Computed values

Calculations on HfCl4 adsorbed on TiN(111) with a full monolayer of O at the next N lattice sites and 1/3 ML H bonded to the O (undissociated, 1.08 molecules/nm²) with r2SCAN+rVV10 (remark: an idealized termination) yield a surface deformation energy of 0.68 eV, an energy cost of distorting the adsorbate from its free geometry to its adsorbed geometry of 2.58 eV, an interaction energy of the deformed adsorbate and surface of -4.64 eV, a non-local van der Waals contribution to the adsorption energy of -0.58 eV, a ΔZPE of adsorption of 0.02 eV and a highest harmonic wavenumber of the adsorbate of 363 cm⁻¹.

Calculations on RuH(PF3)2(ads) → RuH(PF3)(ads) + PF3(ads) on RuAl(100) with Al termination with r2SCAN+rVV10//rev-vdW-DF2 (remark: this method puts whole depositions too far uphill; an adsorbate has partly split) yield an energy of reaction with all species adsorbed separately of 0.86 eV.

Calculations on the reaction N-H* + HfI4 → N-HfI3* + HI (first ligand exchange) on β-Si3N4(0001) surface with 6.0 NH2/nm² and 6.0 NH/nm² (surface supercell of 1.50 nm²) with ωB97M-V//r2SCAN+rVV10 (remark: not checked against measurements) yield an overall reaction energy, from separated reactants to separated products of -0.68 eV, a reaction energy ΔE, separated reactants → separated products, at the most favorable site found of -1.36 eV, an E_rxn with the gaseous product still adsorbed, relative to the separated reactants of -1.13 eV and a desorption energy E_des (gaseous product) of 0.45 eV.

Calculations on the reaction Al(CH3CH(CH2)CH3)2(CH2CHCH2)* → Al(CH3CH(CH2)CH3)2* + CH2CHCH2* on Al/Co-terminated CoAl(110) with optB88-vdW//rev-vdW-DF2 (remark: the same calculation in rev-vdW-DF2 missed its lab check; a bond is so stretched that an adsorbate may be little more than its pieces; the program warned about an electronic state; no saddle, as the path falls straight to the products) yield an E_max(proposed path) − E(adsorbed reactant) of 0.07 eV.

With ωB97X-D3(BJ), we obtain for gaseous PtMe3(OH) (name: hydroxotrimethylplatinum) a maximum C–Pt–O valence angle of 141 deg.

Calculations on an O atom (neighbours Ga at 1.88 Å (which has 5 O), Zn at 1.92 Å (4 O), In at 2.10 Å (5 O)) in amorphous In-Ga-Zn oxide (In:Ga:Zn = 1:1:2) (defect-free, quenched sample 1, 1 eV broadening, energy scale calibrated to ZnO's measured peak) with r2SCAN with half a core hole (remark: such values missed their lab check; a learned potential made the glass) yield an O K-edge onset energy (σ = 0.25 Mb) of 531.54 eV, a centre of gravity of the oxygen K-edge X-ray absorption spectrum over 528–548 eV of 539.16 eV, an O K-edge XAS peak position (1st of 5 peaks) of 533.8 eV, a position of the 2nd of 5 oxygen K-edge absorption peaks of 537.7 eV, an energy of the 3rd of 5 peaks in the O K-edge XAS spectrum of 539.8 eV and an O K-edge XANES peak energy (peak 4 of 5) of 541.4 eV.

With ωB97M-V/SMD//B3LYP-D4 with no outer waters, we obtain for the aqueous conversion of [Cu(C4H5NO4)(H2O)3] (octahedral, doublet, ligand bound by 1 amine N and 2 carboxyl O) to [Cu(C4H5NO4)(H2O)2] (square pyramidal, doublet, ligand bound by 1 amine N and 2 carboxyl O) (balanced by liquid water; ligand, in any protonation state: iminodiacetate) (remark: not checked against measurements) a standard-state Gibbs free energy change (25 °C) of -4.6 kJ/mol.

Calculations on Mg-substituted polar orthorhombic ZrO2 with Mg on 3.12% of cation sites and 1.56% of the O sites vacant to compensate it (ε = +3% (biaxial), (001) film, Zr31MgO63 SQS supercell, uniform P reversal, spacer and polar layers trading places) with HSE06 on r2SCAN+rVV10 geometries yield a calculated band gap (at the transition state) of 5.1 eV.

With LC-ωPBE-D3(BJ)/SMD//B3LYP-D4, we obtain for the reaction of HF with GeHF2(GeH3) in water to give GeHF3 and GeH4 (1 M undissociated species in pure water, implicit solvent only) (remark: checked against only a few measurements; the continuum hydrates HF too weakly) a Gibbs free energy of reaction at 25 °C of -25.2 kJ/mol.

Calculations on V_O with added H near the a-HfO2/a-InGa3Zn2O8 interface (within non-crystalline InGa3Zn2O8, 0.7 Å from interface no. 1) with DFT (r2SCAN) (remark: one site in one model; the passivant doesn't stay bonded at the defect; its depth differs with its charge; this method missed its lab check) yield a relaxed O-H bond length, charge +3 of 0.975 Å, an O-H stretch harmonic vibrational frequency in the +3 charge state of 3516 cm⁻¹, an anharmonic O–H stretching frequency, charge state +3 of 3257 cm⁻¹, a harmonic ω(O-D) at charge state +3 of 2559 cm⁻¹ and an anharmonic O–D stretching-mode wavenumber (q = +3) of 2424 cm⁻¹.

With DFT-PBEsol, we obtain for GaN (P63mc, No. 186) (wurtzite, [2-1-10] tension at a fixed hydrostatic pressure of 4 GPa, other stress components relaxed, stress and strain relative to the hydrostatic state) a true tensile stress at 1% strain of 2.86 GPa, a true tensile stress at 2.5% strain of 6.95 GPa, a true tensile stress at 5% strain of 13.3 GPa, a true tensile stress at 7.5% strain of 18.9 GPa, a true tensile stress at 10% strain of 23.8 GPa and a true tensile stress at 12.5% strain of 28.0 GPa.

Calculations on the reaction Se-Se + HF → Se-F + H-Se of one molecule with one Se-Se bond in a-GeSe2 (at one 2.31 Å bond picked as typical, with the attacked Se bonded to 1 Se and 1 Ge, and the leaving Se to 1 Se and 1 Ge at an angle of 100° to the bond) with r2SCAN+rVV10 (remark: this method missed its lab check on reaction energies; a learned potential made the glass; the attacked bond doesn't fully break) yield a free energy change of the reaction at 25 °C with every gaseous species at 1 bar of 2.06 eV, a free energy change of the reaction at 400 °C with every gaseous species at 1 bar of 2.57 eV and a free energy change of the reaction at 900 °C with every gaseous species at 1 bar of 3.20 eV.

Calculations on an O atom (bonded to 1 In and 3 Zn; 4.00 Å from the defect) at interstitial H (charge -1; as a hydroxyl; nearest metals Zn at 2.3 Å, Zn at 2.6 Å, Zn at 2.6 Å, Zn at 2.6 Å and Zn at 2.7 Å) in amorphous InZnO_x (In/Zn = 1/2) with DFT (r2SCAN) (remark: such values missed their lab check; a learned potential made the glass; it may ionize in a larger cell; metals trap two of the electrons, and in HSE06 such forms are almost never as stable as charge +1) yield a ¹⁷O quadrupolar coupling constant C_Q of -1.51 MHz and an EFG tensor asymmetry of 0.70.

With r2SCAN+rVV10, we obtain for polar orthorhombic (Pca21) ZrO2 with Sn on 25% of the cation sites (stress-free, one quasi-random Zr24Sn8O64 cell, uniform polarization reversal with oxygen crossing the cation planes, through Pbcm) (remark: this method missed its lab check; real films switch at far lower fields) an intrinsic switching field from the maximum slope of the energy path, forward of 13.3 MV/cm and an intrinsic Ec from the steepest slope of the path (backward) of 13.2 MV/cm.

With RPBE-D3(0) on r2SCAN+rVV10 geometries, we obtain for one HF molecule on free-standing monolayer h-BN with a ten-atom hole (two fused rings) whose 8 rim atoms each carry one H (the relaxed defect's two sides differ, and one is called the upper) (remark: r2SCAN+rVV10 missed its lab check on the few such cases measured) an adsorption energy (in its physisorption well on the upper side, negative if bound) of -0.330 eV.

With optB88-vdW//rev-vdW-DF2, we obtain for the reaction MoCl4(g) + 4 Al(CH3)3(g) → Mo(s) + 4 Al(CH3)2Cl(g) + 2 C2H6(g) (remark: this method missed its lab check, putting depositions too far uphill) a ΔEel for the reaction of -5.35 eV, a reaction Gibbs energy at 200 °C with all gaseous species at partial pressures of 1 bar of -5.42 eV, a reaction Gibbs energy at 300 °C with all gaseous species at partial pressures of 1 bar of -5.47 eV and a reaction Gibbs energy at 400 °C with all gaseous species at partial pressures of 1 bar of -5.52 eV.